DFT results

Calculations on F2OTe (Pca21, No. 29) with r2SCAN+rVV10 yield an electrons per atom (filled shells, F 2p) of 5.6 and a band centre from the valence band top (filled shells, F 2p) of -3.55 eV. Calculations on AgAl2Cr (P4/mmm, No. 123) with r2SCAN meta-GGA yield an electrons per atom (filled shells, Cr 3d) of 5.3, a band centre from the Fermi level (filled shells, Cr 3d) of -1.82 eV, an electrons per atom (filled shells, Ag 4d) of 9.7, a band centre from the Fermi level (filled shells, Ag 4d) of -5.90 eV, an electrons per atom (filled shells, Al 3p) of 2.3 and a band centre from the Fermi level (filled shells, Al 3p) of -3.82 eV. Calculations on C16H16N2O4S (P21, No. 4) with r2SCAN+rVV10 yield an electrons per atom (filled shells, N 2p) of 2.8, a band centre from the valence band top (filled shells, N 2p) of -6.41 eV, an electrons per atom (filled shells, S 3p) of 2.7 and a band centre from the valence band top (filled shells, S 3p) of -4.70 eV. Calculations on O9Te2V2 (P21/c, No. 14) with r2SCAN meta-GGA yield an electrons per atom (filled shells, O 2p) of 4.8 and a band centre from the valence band top (filled shells, O 2p) of -2.71 eV. Calculations on Dy4Ge4InNi2 (C2/m, No. 12) with r2SCAN meta-GGA yield an electrons per atom (filled shells, Dy 5d) of 2.2, a band centre from the Fermi level (filled shells, Dy 5d) of -2.55 eV, an electrons per atom (filled shells, Ni 3d) of 8.9, a band centre from the Fermi level (filled shells, Ni 3d) of -1.96 eV, an electrons per atom (filled shells, In 5s) of 1.1 and a band centre from the Fermi level (filled shells, In 5s) of -6.03 eV. Calculations on AgPSe4 (C2/c) with r2SCAN+rVV10 yield an electrons per atom (filled shells, Ag 4d) of 9.8, a band centre from the valence band top (filled shells, Ag 4d) of -3.76 eV, an electrons per atom (filled shells, P 3p) of 3.0, an electrons per atom (filled shells, Se 4p) of 4.3 and a band centre from the valence band top (filled shells, Se 4p) of -3.35 eV. Calculations on IrRu (Pmmn, No. 59) with r2SCAN meta-GGA yield an electrons per atom (filled shells, Ru 4d) of 7.2, a band centre from the Fermi level (filled shells, Ru 4d) of -3.44 eV, an electrons per atom (filled shells, Ir 5d) of 7.8 and a band centre from the Fermi level (filled shells, Ir 5d) of -4.21 eV. Calculations on Ge4Ni4Sc2Zr (Immm, No. 71) with r2SCAN meta-GGA yield an electrons per atom (filled shells, Sc 3d) of 1.9, a band centre from the Fermi level (filled shells, Sc 3d) of -2.29 eV, an electrons per atom (filled shells, Zr 4d) of 3.2, a band centre from the Fermi level (filled shells, Zr 4d) of -2.38 eV, an electrons per atom (filled shells, Ni 3d) of 8.9 and a band centre from the Fermi level (filled shells, Ni 3d) of -2.09 eV. With r2SCAN meta-GGA, we obtain for SnCO3 (Pnma) an electrons per atom (filled shells, O 2p) of 4.7 and a band centre from the valence band top (filled shells, O 2p) of -4.23 eV. Calculations on AgCuO4V (Pnma, No. 62) with r2SCAN+U yield an electrons per atom (filled shells, O 2p) of 4.9 and a band centre from the valence band top (filled shells, O 2p) of -3.36 eV. Calculations on N2Sc3Sn2Zr (P3m1, No. 156) with r2SCAN meta-GGA yield an electrons per atom (filled shells, Sc 3d) of 1.7, a band centre from the Fermi level (filled shells, Sc 3d) of -2.69 eV, an electrons per atom (filled shells, Zr 4d) of 2.9, a band centre from the Fermi level (filled shells, Zr 4d) of -2.67 eV, an electrons per atom (filled shells, Sn 5s) of 1.5 and a band centre from the Fermi level (filled shells, Sn 5s) of -7.57 eV. Calculations on Ir2HfGa (P4/mmm) with r2SCAN meta-GGA yield an electrons per atom (filled shells, Ir 5d) of 8.0, a band centre from the Fermi level (filled shells, Ir 5d) of -3.49 eV, an electrons per atom (filled shells, Hf 5d) of 3.0, a band centre from the Fermi level (filled shells, Hf 5d) of -4.16 eV, an electrons per atom (filled shells, Ga 4s) of 1.1 and a band centre from the Fermi level (filled shells, Ga 4s) of -8.16 eV. With r2SCAN meta-GGA, we obtain for TaCuGaAl (Pmmm) an electrons per atom (filled shells, Ga 4p) of 2.4, a band centre from the Fermi level (filled shells, Ga 4p) of -4.21 eV, an electrons per atom (filled shells, Al 3p) of 2.2 and a band centre from the Fermi level (filled shells, Al 3p) of -4.36 eV. With r2SCAN meta-GGA, we obtain for minrecordite C2CaO6Zn an electrons per atom (filled shells, Zn 3d) of 10, a band centre from the valence band top (filled shells, Zn 3d) of -4.04 eV, an electrons per atom (filled shells, C 2p) of 1.4, a band centre from the valence band top (filled shells, C 2p) of -6.26 eV, an electrons per atom (filled shells, O 2p) of 4.9 and a band centre from the valence band top (filled shells, O 2p) of -3.38 eV. Calculations on Zn3Fe2Al4O12 (C2/m) with r2SCAN+U yield an electrons per atom (filled shells, Zn 3d) of 9.9, a band centre from the valence band top (filled shells, Zn 3d) of -4.52 eV, an electrons per atom (filled shells, Fe 3d) of 5.6, a band centre from the valence band top (filled shells, Fe 3d) of -5.80 eV, an electrons per atom (filled shells, Al 3p) of 0.6 and a band centre from the valence band top (filled shells, Al 3p) of -4.37 eV. With r2SCAN meta-GGA, we obtain for AgPRhSr (P4/nmm, No. 129) an electrons per atom (filled shells, Rh 4d) of 8.3, a band centre from the Fermi level (filled shells, Rh 4d) of -3.86 eV, an electrons per atom (filled shells, Ag 4d) of 9.9, a band centre from the Fermi level (filled shells, Ag 4d) of -4.78 eV, an electrons per atom (filled shells, P 3p) of 3.9 and a band centre from the Fermi level (filled shells, P 3p) of -4.50 eV. With r2SCAN+U, we obtain for MnTeO4 (P2/c) an electrons per atom (filled shells, O 2p) of 5.0 and a band centre from the valence band top (filled shells, O 2p) of -4.23 eV. Calculations on Ag2Au3In (Cmmm, No. 65) with r2SCAN meta-GGA yield an electrons per atom (filled shells, In 5p) of 2.4 and a band centre from the Fermi level (filled shells, In 5p) of -4.23 eV. Calculations on Au4Ge2Y (Cmmm, No. 65) with r2SCAN meta-GGA yield an electrons per atom (filled shells, Ge 4p) of 3.1 and a band centre from the Fermi level (filled shells, Ge 4p) of -4.39 eV. With r2SCAN+rVV10, we obtain for GaIPo (Pnnm, No. 58) an electrons per atom (filled shells, Ga 4s) of 1.2, a band centre from the valence band top (filled shells, Ga 4s) of -6.31 eV, an electrons per atom (filled shells, Ga 4p) of 1.9, an electrons per atom (filled shells, Po 6p) of 3.9, a band centre from the valence band top (filled shells, Po 6p) of -2.32 eV and an electrons per atom (filled shells, I 5p) of 5.3. Calculations on Rb2HgZn2Br6 (P-1) with r2SCAN+rVV10 yield an electrons per atom (filled shells, Rb 4p) of 6.0, a band centre from the valence band top (filled shells, Rb 4p) of -9.85 eV, an electrons per atom (filled shells, Hg 5d) of 10, a band centre from the valence band top (filled shells, Hg 5d) of -4.29 eV, an electrons per atom (filled shells, Zn 3d) of 10 and a band centre from the valence band top (filled shells, Zn 3d) of -6.11 eV. Calculations on C5H5NCl2 (P21/m, No. 11) with r2SCAN+rVV10 yield an electrons per atom (filled shells, Cl 3p) of 5.4 and a band centre from the valence band top (filled shells, Cl 3p) of -1.52 eV. Calculations on AsCaGaIr2 (P4/nmm, No. 129) with r2SCAN meta-GGA yield an electrons per atom (filled shells, As 4s) of 1.6, a band centre from the Fermi level (filled shells, As 4s) of -12.86 eV, an electrons per atom (filled shells, As 4p) of 3.6 and a band centre from the Fermi level (filled shells, As 4p) of -5.45 eV. Calculations on Mg3Sn2Sr (C2/m, No. 12) with r2SCAN meta-GGA yield an electrons per atom (filled shells, Sn 5s) of 1.7, a band centre from the Fermi level (filled shells, Sn 5s) of -7.58 eV, an electrons per atom (filled shells, Sn 5p) of 4.2 and a band centre from the Fermi level (filled shells, Sn 5p) of -2.35 eV. With r2SCAN+U, we obtain for Li4Ni3Ti3Sn2O16 (P1) an electrons per atom (filled shells, Ni 3d) of 8.1, a band centre from the valence band top (filled shells, Ni 3d) of -3.23 eV, an electrons per atom (filled shells, Ti 3d) of 1.9, a band centre from the valence band top (filled shells, Ti 3d) of -3.91 eV, an electrons per atom (filled shells, Sn 5s) of 0.6 and a band centre from the valence band top (filled shells, Sn 5s) of -6.93 eV. Calculations on Au2InAlTe4 (I-4) with r2SCAN+rVV10 yield an electrons per atom (filled shells, Te 5s) of 1.7, a band centre from the valence band top (filled shells, Te 5s) of -11.88 eV, an electrons per atom (filled shells, Te 5p) of 4.4 and a band centre from the valence band top (filled shells, Te 5p) of -3.36 eV. With r2SCAN meta-GGA, we obtain for Pt2SnTi (Cmcm, No. 63) an electrons per atom (filled shells, Sn 5p) of 2.7 and a band centre from the Fermi level (filled shells, Sn 5p) of -4.02 eV. Calculations on BiPtSbO6 (P-31c) with r2SCAN meta-GGA yield an electrons per atom (filled shells, Sb 5s) of 0.7, a band centre from the valence band top (filled shells, Sb 5s) of -8.48 eV, an electrons per atom (filled shells, Sb 5p) of 1.0, a band centre from the valence band top (filled shells, Sb 5p) of -5.54 eV, an electrons per atom (filled shells, O 2p) of 5.0 and a band centre from the valence band top (filled shells, O 2p) of -3.67 eV. Calculations on CoGaRhTa (F-43m, No. 216) with r2SCAN meta-GGA yield an electrons per atom (filled shells, Ga 4s) of 1.1, a band centre from the Fermi level (filled shells, Ga 4s) of -8.01 eV, an electrons per atom (filled shells, Ga 4p) of 2.6 and a band centre from the Fermi level (filled shells, Ga 4p) of -4.04 eV. Calculations on Cu2Ga4Mg (C2/m, No. 12) with r2SCAN meta-GGA yield an electrons per atom (filled shells, Cu 3d) of 9.7, a band centre from the Fermi level (filled shells, Cu 3d) of -3.56 eV, an electrons per atom (filled shells, Ga 4s) of 1.2, a band centre from the Fermi level (filled shells, Ga 4s) of -6.70 eV, an electrons per atom (filled shells, Ga 4p) of 2.5 and a band centre from the Fermi level (filled shells, Ga 4p) of -4.02 eV. With r2SCAN meta-GGA, we obtain for Al6MnTi (P4/mmm, No. 123) an electrons per atom (filled shells, Ti 3d) of 3.2, a band centre from the Fermi level (filled shells, Ti 3d) of -1.67 eV, an electrons per atom (filled shells, Mn 3d) of 5.9, a band centre from the Fermi level (filled shells, Mn 3d) of -2.30 eV, an electrons per atom (filled shells, Al 3p) of 2.2 and a band centre from the Fermi level (filled shells, Al 3p) of -4.10 eV. With r2SCAN+U, we obtain for Ca8Co3O28Si8Zn (P-4, No. 81) an electrons per atom (filled shells, O 2p) of 5.2 and a band centre from the valence band top (filled shells, O 2p) of -3.56 eV.